{"compound": "GaN", "system": "B on the Ga site, C3v-symmetric defect, net charge 0", "method": "RPBE at r2SCAN's lattice", "average distance between the defect B atom and 4 neighboring N atoms [angstrom]": 1.655}